Calculated properties

[scalar-relativistic r2SCAN] In–Pb pair (neutral atoms, isolated), minimum-energy electronic state among those found: E(HOMO) at a distance of 1.5 Å = -5.18 eV, E(HOMO) at a distance of 1.6 Å = -5.00 eV, E(HOMO) at a distance of 1.8 Å = -4.71 eV, E(HOMO) at a distance of 2 Å = -4.46 eV, E(HOMO) at a distance of 2.2 Å = -4.26 eV, E(HOMO) at a distance of 2.4 Å = -4.46 eV
[scalar-relativistic ωB97M-V] an isolated pair of neutral Ni and Rh atoms, lowest electronic state found, relative to the separate atoms (remark: not checked against measurements): E_int at R = 0.7 Å = 559.1 eV, E_int at R = 0.8 Å = 320.3 eV, E_int at R = 0.9 Å = 191.3 eV, E_int at R = 1 Å = 116.6 eV, E_int at R = 1.1 Å = 71.35 eV, E_int at R = 1.2 Å = 43.38 eV
[a mean-field microkinetic model on optB88-vdW//rev-vdW-DF2 (worse than guessing on published processes)] WCl6/SiH2I2 thermal ALD of WSi2 (WCl6 dosed first) on Si-terminated t-WSi2(112) (t = tetragonal), doses: 10 Pa for 2 s then 100 Pa for 10 s, with 5 s purges (remark: this model missed its lab check; some by-products' volatility is assumed; saturation is unsure, as dense layers rebuild the surface; no growth of WSi2, with solid WCl2 favoured; that may be false, as this functional puts deposition too far uphill): net Si atom uptake per ALD cycle at 300 °C = 0.00 atoms/nm², net W atom uptake per ALD cycle at 300 °C = 0.00 atoms/nm²
[RPBE ΔSCF on r2SCAN+rVV10 geometries] gaseous tris(methylcyclopentadienyl)scandium (Sc(MeCp)3), C atom (bonded to H, 2 C and Sc; C-C 1.41 Å, C-Sc 2.67 Å; one of 6 alike), free molecule (remark: its lab check passed, but lacked some of these elements): C 1s ionization potential (IP, relative to vacuum, aligned to one experimental line) = 289.12 eV, C 1s binding energy shift relative to C bonded to 4 H in gas-phase CH4 = -1.72 eV